- L11 PtCu (R-3m), Cr substituting for Cu, 1 in 16: MACE-MPA-0 (machine-learned potential) substitution energy 0.15 eV
- Zr3TiTe8, Bi substituting for Te (next to 1 Ti and 2 Zr) in a sheet, 1 in 24: SevenNet-0 (machine-learned potential) substitution energy 1.07 eV
- triclinic Mo<sub>4</sub>S<sub>2</sub>Se<sub>3</sub>Te<sub>3</sub> (P1), Bi substituting for Te (site 2 of 3), 1 in 6: optB88-vdW (remark: doubtful: it includes the strain energy of another functional's geometry) substitution energy 1.45 eV
- monoclinic Hf<sub>3</sub>TiO<sub>8</sub> (Pm), N substituting for O (site 4 of 8), 1 in 32: HSE06 substitution energy 5.09 eV
- monoclinic InGa<sub>3</sub>As<sub>4</sub> (Pm), Ge substituting for As (site 3 of 4), 1 in 16: BEEF-vdW (remark: doubtful: it includes the strain energy of another functional's geometry) substitution energy 1.10 eV
- hexagonal RbSnBi (P6<sub>3</sub>mc), Pb substituting for Sn, 1 in 8: r2SCAN+rVV10 substitution energy 0.00 eV
- rhombohedral Au<sub>4</sub>CuInSn<sub>6</sub> (R3), Li substituting for Au (site 1 of 4), 1 in 8: MACE-MPA-0 (machine-learned potential) substitution energy -0.20 eV
- tetragonal LaRu<sub>2</sub>In<sub>2</sub>B (P4/mmm), Ga substituting for B, 1 in 4: r2SCAN substitution energy -0.12 eV
- tetragonal Sr<sub>3</sub>CaFe<sub>4</sub>O<sub>12</sub> (P4/mmm), Ru substituting for Fe, 1 in 8: r2SCAN (remark: doubtful) substitution energy 1.04 eV
- Ni2Ge (P-62m), As substituting for Ge (site 1 of 2), 1 in 9: HSE06 (remark: doubtful: it relaxed to a cell whose proportions differ from the given one's by over 8%) substitution energy -0.19 eV
- tetragonal CoPt<sub>2</sub>Ni<sub>2</sub> (I4mm), Pb substituting for Pt (next to 4 Co, 4 Ni and 4 Pt), 1 in 10: r2SCAN+rVV10 (remark: doubtful: it includes the strain energy of another functional's geometry) substitution energy 1.18 eV
- orthorhombic In<sub>2</sub>Al<sub>2</sub>NP<sub>3</sub> (Pmm2), As substituting for P (site 1 of 2), 1 in 12: PBEsol substitution energy 0.30 eV